Simulation summary

A neutral interstitial H atom in SnSi2 (space group P2/m, monoclinic) (silicon-rich, 24 atoms/cell) was studied in r2SCAN, where its formation energy E_f equals 1.27 eV.

A neutral Mo-on-Be antisite (12-fold site) in Be12Mo (space group I4/mmm, tetragonal) (molybdenum-rich, 52 atoms/cell) was studied in SevenNet-0 (machine-learned potential), where its formation energy E_f equals 0.43 eV.

A neutral Te-on-Pb antisite in PbCd3Se2Te2 (space group Pm) (32-atom cell, from the pure elements) was studied in r2SCAN+rVV10 (remark: doubtful: it includes the strain energy of another functional's geometry), where its formation energy E_f equals 1.93 eV.

The neutral Ag vacancy (site 1 of 4) in trisilver arsenate (space group P-1, triclinic) (relative to the pure elements, supercell of 32 atoms) was studied in PBEsol, where its formation energy E_f equals 0.33 eV.

The neutral N vacancy (site 7 of 7) in YSc5InN7 (space group Cm, monoclinic) (relative to the pure elements, supercell of 28 atoms) was studied in PET-OMat-S (machine-learned potential), where its formation energy E_f equals 3.67 eV.

A neutral Au-on-Ga antisite in Mg4Au3Ga (space group P4/mmm, tetragonal) (relative to the pure elements, supercell of 32 atoms) was studied in r2SCAN+SOC (remark: doubtful: it includes the strain energy of another functional's geometry), where its formation energy E_f equals -1.15 eV.

Within r2SCAN, the neutral In vacancy (site 4 of 5) in In5Ga2As2Sb5 (space group R3m, rhombohedral) (relative to the pure elements, supercell of 42 atoms) is found to have a formation energy E_f of 2.51 eV.

A neutral interstitial O atom in Ti2Pt9Ge (space group P4/mmm, tetragonal) (relative to the pure elements, supercell of 24 atoms) was studied in r2SCAN, where its formation energy E_f equals 4.31 eV.

Within PET-OMat-S+D3(BJ) (machine-learned potential), the neutral Ga vacancy (site 3 of 6) in Ga6AlSb7 (space group P1, triclinic) (relative to the pure elements, supercell of 28 atoms) is found to have a formation energy E_f of 1.87 eV.

Within r2SCAN+rVV10, the neutral Ti vacancy in zinc titanium nitride (space group I-42d, tetragonal) (relative to the pure elements, supercell of 40 atoms) is found to have a formation energy E_f of 11.67 eV.

A neutral Zr vacancy (site 3 of 4) in Zr7C2N5 (space group C2/m) (42-atom cell, from the pure elements) was studied in SevenNet-l3i5 (machine-learned potential), where its formation energy E_f equals 5.14 eV.

The neutral O vacancy (next to 1 Al and 2 Nb) in aluminum orthoniobate (space group P21212, orthorhombic) (relative to the pure elements, supercell of 24 atoms) was studied in HSE06, where its formation energy E_f equals 6.53 eV.